Simulation summary

r2SCAN gives CsK2CuO2 (space group I4/mmm) a number of electrons in occupied 5p states per Cs atom of 5.9, a Cs 5p-band center vs. VBM (occupied states) of -9.98 eV, a number of electrons in occupied 3p states per K atom of 5.9, a K 3p-band center vs. VBM (occupied states) of -13.86 eV, a number of electrons in occupied 3d states per Cu atom of 9.5 and a Cu 3d-band center vs. VBM (occupied states) of -1.94 eV.
r2SCAN predicts that Sr2(AsO4)Br (space group Pbcm) has a number of electrons in occupied 4p states per Br atom of 5.7 and a Br 4p-band center vs. VBM (occupied states) of -1.01 eV.
r2SCAN predicts that Ce2Ni2Sn (space group Immm) has a number of electrons in occupied 5s states per Sn atom of 1.3, a centre of gravity of the occupied Sn 5s states with respect to the Fermi energy of -7.76 eV, a number of electrons in occupied 5p states per Sn atom of 2.9 and a centre of gravity of the occupied Sn 5p states with respect to the Fermi energy of -2.47 eV.
r2SCAN predicts that KTlSO$_{4}$ (space group P2$_{1}$/m, #11) has a number of electrons in occupied 3p states per S atom of 1.2, a S 3p-band center vs. VBM (occupied states) of -5.64 eV, a number of electrons in occupied 2p states per O atom of 4.9 and an O 2p-band center vs. VBM (occupied states) of -2.40 eV.
r2SCAN gives SrCu$_{2}$F$_{8}$ (space group I422, #97) a number of electrons in occupied 3d states per Cu atom of 8.8, a Cu 3d-band center vs. VBM (occupied states) of -2.07 eV, a number of electrons in occupied 2p states per F atom of 5.6 and a F 2p-band center vs. VBM (occupied states) of -2.02 eV.
r²SCAN+U predicts that MnRhSnO6 (space group P42nm) has a number of electrons in occupied 5p states per Sn atom of 0.8, a Sn 5p-band center vs. VBM (occupied states) of -5.31 eV, a number of electrons in occupied 2p states per O atom of 4.9 and an O 2p-band center vs. VBM (occupied states) of -3.86 eV.
r²SCAN+rVV10 predicts that Fr$_{2}$HgPdCl$_{6}$ (space group I4/mmm, #139) has a number of electrons in occupied 5d states per Hg atom of 9.9, a Hg 5d-band center vs. VBM (occupied states) of -6.53 eV, a number of electrons in occupied 4d states per Pd atom of 8.7, a Pd 4d-band center vs. VBM (occupied states) of -1.79 eV, a number of electrons in occupied 3p states per Cl atom of 5.6 and a Cl 3p-band center vs. VBM (occupied states) of -2.59 eV.
r2SCAN gives HfPt$_{7}$Ge$_{2}$ (space group I4/mmm, #139) a number of electrons in occupied 4p states per Ge atom of 2.8 and a centre of gravity of the occupied Ge 4p states with respect to the Fermi energy of -5.17 eV.
r²SCAN+U predicts that Rb$_{2}$PuO$_{2}$Cl$_{4}$ (space group C2/m, #12) has a number of electrons in occupied 2p states per O atom of 4.1, an O 2p-band center vs. VBM (occupied states) of -3.33 eV, a number of electrons in occupied 3p states per Cl atom of 5.5 and a Cl 3p-band center vs. VBM (occupied states) of -1.06 eV.
r2SCAN predicts that Y3InB (space group Pm-3m) has a number of electrons in occupied 2p states per B atom of 2.5 and a centre of gravity of the occupied B 2p states with respect to the Fermi energy of -1.05 eV.
r²SCAN+rVV10 gives Na$_{2}$SiO$_{2}$(OH)$_{2}$·4H$_{2}$O (space group P$\bar{1}$, #2) a number of electrons in occupied 1s states per H atom of 0.4, a H 1s-band center vs. VBM (occupied states) of -6.28 eV, a number of electrons in occupied 3p states per Si atom of 0.9, a Si 3p-band center vs. VBM (occupied states) of -3.65 eV, a number of electrons in occupied 2p states per O atom of 5.1 and an O 2p-band center vs. VBM (occupied states) of -2.71 eV.
r²SCAN+rVV10 gives Y$_{7}$FeBr$_{12}$ (space group P$\bar{1}$, #2) a number of electrons in occupied 4d states per Y atom of 1.8, an Y 4d-band center vs. VBM (occupied states) of -3.04 eV, a number of electrons in occupied 3d states per Fe atom of 6.9, a Fe 3d-band center vs. VBM (occupied states) of -1.47 eV, a number of electrons in occupied 4p states per Br atom of 5.4 and a Br 4p-band center vs. VBM (occupied states) of -5.33 eV.
r2SCAN gives La$_{3}$Rh$_{2}$ (space group R$\bar{3}$c, #167) a number of electrons in occupied 5d states per La atom of 2.0, a centre of gravity of the occupied La 5d states with respect to the Fermi energy of -2.02 eV, a number of electrons in occupied 4f states per La atom of 0.2, a centre of gravity of the occupied La 4f states with respect to the Fermi energy of -2.12 eV, a number of electrons in occupied 4d states per Rh atom of 8.3 and a centre of gravity of the occupied Rh 4d states with respect to the Fermi energy of -2.62 eV.
r2SCAN gives Mn$_{3}$Rh$_{4}$Si (space group I4/mmm, #139) a number of electrons in occupied 3d states per Mn atom of 5.5, a centre of gravity of the occupied Mn 3d states with respect to the Fermi energy of -2.61 eV, a number of electrons in occupied 4d states per Rh atom of 8.5, a centre of gravity of the occupied Rh 4d states with respect to the Fermi energy of -2.76 eV, a number of electrons in occupied 3p states per Si atom of 2.8 and a centre of gravity of the occupied Si 3p states with respect to the Fermi energy of -4.45 eV.
r2SCAN predicts that Ta$_{10}$Ga$_{6}$C (space group P$\bar{3}$1m, #162) has a number of electrons in occupied 5d states per Ta atom of 4.0, a centre of gravity of the occupied Ta 5d states with respect to the Fermi energy of -2.38 eV, a number of electrons in occupied 4s states per Ga atom of 1.0, a centre of gravity of the occupied Ga 4s states with respect to the Fermi energy of -7.27 eV, a number of electrons in occupied 4p states per Ga atom of 2.4 and a centre of gravity of the occupied Ga 4p states with respect to the Fermi energy of -3.05 eV.
r2SCAN predicts that cesium bis(fluorosulfonyl)imide (space group P2$_{1}$/c, #14) has a number of electrons in occupied 2p states per O atom of 4.8, an O 2p-band center vs. VBM (occupied states) of -2.47 eV, a number of electrons in occupied 2p states per F atom of 5.4 and a F 2p-band center vs. VBM (occupied states) of -4.67 eV.
r2SCAN predicts that Pd$_{6}$SnAs (space group P4/mmm, #123) has a number of electrons in occupied 4d states per Pd atom of 9.3, a centre of gravity of the occupied Pd 4d states with respect to the Fermi energy of -3.05 eV, a number of electrons in occupied 5s states per Sn atom of 1.4, a centre of gravity of the occupied Sn 5s states with respect to the Fermi energy of -8.00 eV, a number of electrons in occupied 5p states per Sn atom of 2.4 and a centre of gravity of the occupied Sn 5p states with respect to the Fermi energy of -4.64 eV.
r2SCAN gives Mg$_{3}$MnNi$_{8}$ (space group R3m, #160) a number of electrons in occupied 3d states per Mn atom of 5.6, a centre of gravity of the occupied Mn 3d states with respect to the Fermi energy of -3.15 eV, a number of electrons in occupied 3d states per Ni atom of 8.9 and a centre of gravity of the occupied Ni 3d states with respect to the Fermi energy of -2.03 eV.
r²SCAN+rVV10 predicts that K$_{2}$TiSeS$_{2}$ (space group Cmcm, #63) has a number of electrons in occupied 3p states per K atom of 6.0, a K 3p-band center vs. VBM (occupied states) of -13.49 eV, a number of electrons in occupied 3d states per Ti atom of 2.7, a Ti 3d-band center vs. VBM (occupied states) of -2.38 eV, a number of electrons in occupied 4p states per Se atom of 4.9 and a Se 4p-band center vs. VBM (occupied states) of -1.46 eV.
r2SCAN predicts that La$_{2}$Pt$_{4}$GaSi$_{3}$ (space group P$\bar{4}$m2, #115) has a number of electrons in occupied 5d states per La atom of 2.2, a centre of gravity of the occupied La 5d states with respect to the Fermi energy of -2.93 eV, a number of electrons in occupied 4f states per La atom of 0.2, a centre of gravity of the occupied La 4f states with respect to the Fermi energy of -2.36 eV, a number of electrons in occupied 5d states per Pt atom of 8.9 and a centre of gravity of the occupied Pt 5d states with respect to the Fermi energy of -4.07 eV.
r²SCAN+U predicts that Cu2PaF8 (space group Fmm2) has a number of electrons in occupied 2p states per F atom of 5.5 and a F 2p-band center vs. VBM (occupied states) of -5.69 eV.
r2SCAN predicts that YPd$_{3}$Au$_{4}$ (space group I4/mmm, #139) has a number of electrons in occupied 4d states per Y atom of 2.0, a centre of gravity of the occupied Y 4d states with respect to the Fermi energy of -3.77 eV, a number of electrons in occupied 4d states per Pd atom of 9.4, a centre of gravity of the occupied Pd 4d states with respect to the Fermi energy of -2.44 eV, a number of electrons in occupied 5d states per Au atom of 9.7 and a centre of gravity of the occupied Au 5d states with respect to the Fermi energy of -4.56 eV.
r2SCAN predicts that CuZnAl (space group P2$_{1}$/m, #11) has a number of electrons in occupied 3d states per Cu atom of 9.7, a centre of gravity of the occupied Cu 3d states with respect to the Fermi energy of -4.12 eV, a number of electrons in occupied 3d states per Zn atom of 9.9, a centre of gravity of the occupied Zn 3d states with respect to the Fermi energy of -8.38 eV, a number of electrons in occupied 3p states per Al atom of 2.9 and a centre of gravity of the occupied Al 3p states with respect to the Fermi energy of -4.66 eV.
r²SCAN+rVV10 predicts that 1T-TiSeS has a number of electrons in occupied 3d states per Ti atom of 2.6, a centre of gravity of the occupied Ti 3d states with respect to the Fermi energy of -3.29 eV, a number of electrons in occupied 4p states per Se atom of 4.4, a centre of gravity of the occupied Se 4p states with respect to the Fermi energy of -2.88 eV, a number of electrons in occupied 3p states per S atom of 4.6 and a centre of gravity of the occupied S 3p states with respect to the Fermi energy of -3.49 eV.
r²SCAN+rVV10 predicts that AgGaSnS$_{4}$ (space group I$\bar{4}$, #82) has a number of electrons in occupied 4d states per Ag atom of 9.8, an Ag 4d-band center vs. VBM (occupied states) of -2.50 eV, a number of electrons in occupied 4s states per Ga atom of 1.0, a Ga 4s-band center vs. VBM (occupied states) of -7.73 eV, a number of electrons in occupied 4p states per Ga atom of 1.7 and a number of electrons in occupied 5s states per Sn atom of 1.2.
r2SCAN gives Pt$_{8}$In$_{2}$P (space group P4/mmm, #123) a number of electrons in occupied 3p states per P atom of 3.5 and a centre of gravity of the occupied P 3p states with respect to the Fermi energy of -6.18 eV.
r²SCAN+U gives Ra2Fe(HP2O7)(P2O7) (space group P1) a number of electrons in occupied 3d states per Fe atom of 5.6, a Fe 3d-band center vs. VBM (occupied states) of -5.70 eV, a number of electrons in occupied 1s states per H atom of 0.4, a H 1s-band center vs. VBM (occupied states) of -8.24 eV, a number of electrons in occupied 3p states per P atom of 1.1 and a P 3p-band center vs. VBM (occupied states) of -5.32 eV.
r²SCAN+rVV10 predicts that Ba$_{2}$SrAl$_{2}$P$_{4}$ (space group C2/m, #12) has a number of electrons in occupied 5p states per Ba atom of 6.0, a Ba 5p-band center vs. VBM (occupied states) of -13.51 eV, a number of electrons in occupied 3p states per Al atom of 1.9, a number of electrons in occupied 3p states per P atom of 4.5 and a P 3p-band center vs. VBM (occupied states) of -2.16 eV.
r2SCAN predicts that Sc6CrSb2 (space group P-62m) has a number of electrons in occupied 5p states per Sb atom of 4.1 and a centre of gravity of the occupied Sb 5p states with respect to the Fermi energy of -3.24 eV.
r²SCAN+rVV10 predicts that La$_{4}$SnBi$_{2}$Se (space group P2/m, #10) has a number of electrons in occupied 5p states per Sn atom of 3.0, a centre of gravity of the occupied Sn 5p states with respect to the Fermi energy of -1.00 eV, a number of electrons in occupied 6s states per Bi atom of 1.6, a centre of gravity of the occupied Bi 6s states with respect to the Fermi energy of -10.32 eV, a number of electrons in occupied 6p states per Bi atom of 3.7 and a centre of gravity of the occupied Bi 6p states with respect to the Fermi energy of -1.81 eV.
r2SCAN predicts that Sc4SbPSe2 (space group P2/m) has a number of electrons in occupied 3p states per P atom of 4.1, a centre of gravity of the occupied P 3p states with respect to the Fermi energy of -3.55 eV, a number of electrons in occupied 4p states per Se atom of 4.8 and a centre of gravity of the occupied Se 4p states with respect to the Fermi energy of -4.74 eV.
r2SCAN gives La$_{2}$AgAl$_{3}$ (space group P6$_{3}$/mmc, #194) a number of electrons in occupied 3p states per Al atom of 2.1 and a centre of gravity of the occupied Al 3p states with respect to the Fermi energy of -2.47 eV.